DFT results

Formula	Symmetry	Theory	RPBE ΔE_ads(*H) [eV]	OH adsorption energy (RPBE) [eV]	ΔE(*H) − ΔE(*OH) (GGA-RPBE) [eV]
alpha-Sr2VO4(001) surface	I4/mmm, tetragonal	RPBE	-0.08	-0.43	0.35